Computed values

Compound & Space group & Method & Remark & Result \\
\hline
ScNi & Pm$\bar{3}$m & DFT (r2SCAN) & not checked against measurements & Drude plasma frequency squared, (ħω_p,D)² 43.4 eV² \\
LaPd$_{2}$Si$_{2}$ & I4/mmm & RPBE & not checked against measurements & aa component of the squared intraband plasma frequency, (ħω_p,aa)² 18.4 eV²; ħ²ω_p² (Drude, E ∥ c) 37.0 eV² \\
Mg$_{2}$Rh & I4/mmm & DFT (r2SCAN) & not checked against measurements & aa component of the squared intraband plasma frequency, (ħω_p,aa)² 25.7 eV²; ħ²ω_p² (Drude, E ∥ c) 41.4 eV² \\
LiPtGa2 & Fm-3m & RPBE & not checked against measurements & Drude plasma frequency squared, (ħω_p,D)² 48.8 eV² \\
Ru$_{2}$Si & Pnma & DFT (r2SCAN) & not checked against measurements & aa component of the squared intraband plasma frequency, (ħω_p,aa)² 8.58 eV²; (ħω_p,b)² 19.8 eV²; ħ²ω_p² (Drude, E ∥ c) 11.3 eV² \\
full-Heusler ScNi$_{2}$In & - & RPBE & not checked against measurements & Drude plasma frequency squared, (ħω_p,D)² 26.4 eV² \\
HfCo2Si2 & I4/mmm & RPBE & not checked against measurements & aa component of the squared intraband plasma frequency, (ħω_p,aa)² 12.6 eV²; ħ²ω_p² (Drude, E ∥ c) 29.7 eV² \\
aluminium (Al) & - & DFT (PBEsol) & not checked against measurements & Drude plasma frequency squared, (ħω_p,D)² 155 eV² \\